Mn at the Σ3 (110) twist grain boundary in bcc Mo, most stable site, one solute atom per 0.84 nm² by r2SCAN -> shortest Mn-Mo distance from the solute 2.68 Å, Bader charge of the Mn solute 0.21 e, Hirshfeld spin moment of the Mn solute 3.27 μB, V_Voronoi of the Mn solute 15.8 Å³